Computed values

We ran r2SCAN+rVV10 on amorphous Ge27In20Se53 (remark: a learned potential made the glass) and found that its mass density (ρ) is 5.201 g cm⁻³, its E is 32.8 GPa, its average coordination number is 3.22, its bond length averaged over all bonds is 2.598 Å and its formation energy is -0.321 eV atom⁻¹.
When As-Se-Te glass (25 at.% Se and 25 at.% Te, balance As) is calculated with r2SCAN with HSE06's shift (remark: a learned potential made the glass), the real part of the refractive index at 1550 nm is 3.486.
We ran r2SCAN with HSE06's shift on Al$_{0.69}$Ba$_{0.31}$O$_{1.34}$ glass (remark: a learned potential made the glass) and found that its calculated optical band gap E$_{g}$ from the Tauc plot is 5.53 eV and its real part of the refractive index at 633 nm is 1.697.
When S$_{0.77}$As$_{0.23}$ glass is calculated with r2SCAN with HSE06's shift (remark: a learned potential made the glass), the real part of the refractive index at 1550 nm is 2.271.
When Sb$_{0.5}$S$_{0.3}$Ga$_{0.13}$Si$_{0.07}$ glass is calculated with r2SCAN+rVV10 (remark: a learned potential made the glass), the mass density (ρ) is 4.779 g cm⁻³, the E is 33.0 GPa, the average coordination number is 3.12, the bond length averaged over all bonds is 2.604 Å and the formation energy is -0.230 eV atom⁻¹.
We ran r2SCAN+rVV10 on B$_{0.65}$C$_{0.35}$ glass (mass density 2.407 g cm⁻³) (remark: a learned potential made the glass) and found that its E is 324 GPa, its average coordination number is 4.50, its bond length averaged over all bonds is 1.684 Å, its formation energy is 0.298 eV atom⁻¹ and its hydrostatic pressure P is -3.1 GPa.
We ran r2SCAN+rVV10 on amorphous As46Se54 (remark: a learned potential made the glass) and found that its mass density (ρ) is 4.427 g cm⁻³, its E is 16.7 GPa, its average coordination number is 2.46, its bond length averaged over all bonds is 2.435 Å and its formation energy is -0.0272 eV atom⁻¹.
When silicon oxynitride glass (N/(N+O) = 0.5) is calculated with DFT (r2SCAN) (remark: a learned potential made the glass), the dielectric constant κ (static) is 5.96.
We ran DFT (r2SCAN) on amorphous Si oxynitride with 88% N (remark: a learned potential made the glass) and found that its dielectric constant κ (static) is 7.75.
We ran r2SCAN+rVV10 on silicon zirconium oxynitride glass (Zr/(Si+Zr) = 0.1, N/(N+O) = 0.9) (remark: a learned potential made the glass) and found that its mass density (ρ) is 3.304 g cm⁻³, its E is 219 GPa, its average cation coordination number is 4.18, its bond length averaged over all bonds is 1.792 Å and its formation energy is -1.28 eV atom⁻¹.
When amorphous Ag24Si22S54 is calculated with r2SCAN with HSE06's shift (remark: a learned potential made the glass), the real part of the refractive index at 1550 nm is 2.280.
When amorphous La60Hf40 oxide is calculated with r2SCAN+rVV10 (remark: a learned potential made the glass), the mass density (ρ) is 7.320 g cm⁻³, the E is 92.4 GPa, the average cation coordination number is 6.42, the bond length averaged over all bonds is 2.340 Å and the formation energy is -3.74 eV atom⁻¹.